First-principles data

1. ZrVH4 (P4/mmm, No. 123): r²SCAN E_form -0.44 eV per atom
2. SO3I2Cl (P-1, No. 2): HSE06+D3 E_form -0.63 eV per atom
3. Ti4NbOs2Cu (P4/mmm, No. 123): LDA E_form -0.37 eV per atom
4. CaNi4Cu (P-6m2): PBEsol E_form -0.10 eV per atom
5. Fe3CuN (Pm-3m): PBE E_form -0.02 eV per atom
6. Pr5Th3S6 (R-3m, No. 166), without spin polarization: r²SCAN+rVV10 E_form -1.80 eV per atom
7. CaBe(CO3)2 (Ibam, No. 72): HSE06 E_form -2.16 eV per atom
8. UOsSn (F-43m, No. 216): PBE E_form 0.10 eV per atom
9. BaMnRuP2 (P4/nmm, No. 129): r²SCAN E_form -1.06 eV per atom
10. CuCrF6 (R-3, No. 148): r²SCAN+U E_form -2.33 eV per atom
11. BaCaVO4 (P4/nmm, No. 129): r²SCAN+U E_form -2.97 eV per atom
12. (PH4)(H2PO2) (Cmme, No. 67): r²SCAN+D4 E_form -0.59 eV per atom
13. Tl2Hg3Se3S (C2): r²SCAN+rVV10 E_form -0.32 eV per atom
14. Co4Mn11O24 (Cm, No. 8): r²SCAN+U E_form -1.81 eV per atom
15. CaLu4ON4 (P4/nmm, No. 129): r²SCAN E_form -2.29 eV per atom
16. Ba2FeWO6 (Fm-3m, No. 225): r²SCAN+U E_form -2.68 eV per atom